Simulation summary

| Crystal | Symmetry | Functional | Result |
|---|---|---|---|
| hexagonal AlAuPd | #189 | r2SCAN | mean Bader basin volume (Pd) 18.6 Å³; mean Bader basin volume (Au) 21.4 Å³; mean Bader basin volume (Al) 6.2 Å³ |
| rhombohedral Br6Cs2LiSc | #166 | r2SCAN+SOC | valence spin splitting 0.00 meV; valence spin splitting coefficient α 0.00 eV Å; conduction spin splitting 0.00 meV; conduction spin splitting coefficient α 0.00 eV Å |
| rhombohedral BrSeSrTl | #160 | r2SCAN+rVV10 | nearest neighbours (Sr–Se) 3.05 Å; nearest neighbours (Sr–Br) 3.10 Å; nearest neighbours (Tl–Se) 3.13 Å |
| cubic CuGaIrRh | #216 | r2SCAN | calculated band gap with spin-orbit coupling 0.00 eV |
| trigonal HfIn7Mg4 | #164 | r2SCAN | reflectance (450 nm) 82 %; reflectance (550 nm) 82 %; reflectance (633 nm) 79 %; reflectance (650 nm) 79 % |
| orthorhombic Ba3Pd2Zn3 | #63 | r2SCAN | mean Bader charge (Ba) 1.11 e; mean Bader charge (Pd) -1.09 e; mean Bader charge (Zn) -0.38 e |
| cubic HfIr7 | #225 | r2SCAN | permittivity at 633 nm (ε1) -13; permittivity at 633 nm (ε2) 31 |
| Cr4VTe8 | P-3m1 | r2SCAN+rVV10 | magnetisation 0.48 T; spin polarisation at Fermi level 52 % |